Simulation summary

Calculations on Al2B3P5 (Cm) with WC yield a calculated direct gap Eg,dir of 0.628 eV.